DFT results

Formula, Space group, Case, Functional, Remark, me* [mₑ]
Rb2KAg3C6, C2/m, -, TM, -, 0.66
In2AlGaO6, Cm, -, TASK, -, 0.33
KAg3ZrSe3S, R3m, -, DFT (PBEsol), -, 0.26
Ga6PAs5, C2, -, HSE12, -, 0.08
RaPo, Fm-3m, -, DFT (PBEsol), -, 0.12
Au4Mg2SiGeS6Se2, Cm, -, WC, -, 0.39
BaRhO6I, P312, -, r2SCAN meta-GGA, doubtful, 1.25
Ge2STe, Pmc21, "sheet, 1 layer", r2SCAN+rVV10, doubtful, 0.64
RbNbI6, R-3, -, sX-LDA, doubtful, 0.82
CsKPdH4, I-4m2, -, DFT (PBEsol), -, 0.82
Se2PtS6, C2/m, -, rev-vdW-DF2, doubtful, 0.45
NaLiPbGeCl6, R3, -, DFT (PBEsol), -, 1.01
InCuHfSeS2, P2_1/m, -, r2SCAN meta-GGA, doubtful, 0.79
Tl3Sb2AsTe6, C2/m, -, r2SCAN meta-GGA, -, 0.11
Hf2PtS2Se4, Cm, -, rev-vdW-DF2, -, 1.39
Hf2ZrPd4As4, I-42m, -, r2SCAN meta-GGA, -, 0.44
TiSiC2, R3m, -, DFT (PBEsol), -, 0.83
BaCaZnNSb, P2_1/m, -, r2SCAN meta-GGA, -, 0.79
CsInVCl6, P312, -, TASK, not the ground state, 1.98
Ga6Te4SeS, Cm, "sheet, 2 layers", HSE12, -, 0.30
Ba2Sr3Au2O8, Fmm2, -, r2SCAN meta-GGA, -, 0.55
Ba2GaSnAs, P2_1/m, -, HSE12, -, 0.39
LiZr2N3, P-3m1, -, DFT-LDA, doubtful, 0.71
Lu3TeSe2H3, R32, -, r2SCAN+rVV10, -, 0.24